Computed values

SrIn6 (space group P4/nbm) by DFT-r2SCAN -> unscreened Drude ħω_p 3.76 eV, minimum Drude plasma frequency over polarization directions 3.02 eV, energy of the lowest-lying plasmon 10.89 eV, −Re(ε)/Im(ε) at a wavelength of 633 nm 0.28, opaque-surface solar absorptance α_sol 32 %, visible light transmittance of a 10 nm film 13 %
ZrPdPtAl (space group F-43m) by DFT-r2SCAN -> ⟨q_Bader⟩(Zr) 1.80 e, ⟨q_Bader⟩(Pd) -1.14 e, ⟨q_Bader⟩(Pt) -2.12 e, ⟨q_Bader⟩(Al) 1.46 e
SrMgZn2O4 (space group I-42m) by DFT-HSE06 -> calculated energy band gap 3.1 eV
C4H7Cl3O (space group P2_1/c) by r²SCAN+rVV10 shifted to the HSE06 gap -> photon energy at which the direct absorption coefficient reaches 1 μm⁻¹ 6.82 eV, calculated E_onset − Eg 1.61 eV, photon energy at which the direct absorption coefficient reaches 10 μm⁻¹ 7.38 eV, α_dir(589 nm) 0.00 per μm, limiting efficiency of a 0.5-micrometre-thick solar cell based on the direct absorption spectrum 0.0 %
Cm2Rh3Cu (space group R-3m) by DFT-r2SCAN -> average Bader charge of Cm 1.25 e, ⟨q_Bader⟩(Rh) -0.78 e, ⟨q_Bader⟩(Cu) -0.16 e
Sc2RuRh (space group Fm-3m), 99Ru Mössbauer spectrum by DFT-r2SCAN -> Ru Mössbauer isomer shift with respect to ruthenium metal -0.16 mm/s, quadrupole coupling eQV_zz at the Ru site 0.00 mm/s
α-PbNi(SeO3)2 by DFT-HSE06 -> calculated energy band gap 4.5 eV
Ba6PtCuAu2 (space group R3) by DFT-r2SCAN (remark: metallic, and in good metals electrons carry most of the heat) -> ratio of bulk modulus to shear modulus 2.32, P-wave velocity VP 2.40 km s⁻¹, sound velocity vT (shear mode) 1.26 km s⁻¹, average elastic wave velocity vm 1.40 km s⁻¹, characteristic Debye temperature Θ 120 K, glass limit of κ_lat 0.22 W/m-K